Pd13Te3 in Fd-3m / r2SCAN+rVV10 / density of states within about 0.4 eV of the Fermi level 0.571 states/eV per atom
Bi2Ge3O9 in P63/m, substitutional sulfur impurity at the oxygen site (next to 1 Ge), 1 in every 18 substituted / HISS / calculated widest gap near the Fermi level 4.822 eV / calculated gap between filled and empty levels 4.822 eV
Ti2AgAl3 in P3m1 / PET-OMat-S (machine-learned potential) / formation energy -0.11 eV per atom
Sc-Ru-Co compound Sc6RuCo in I4/mmm / DFT-r2SCAN (remark: doubtful; without LO-TO splitting) / highest zone-center phonon frequency 267 cm⁻¹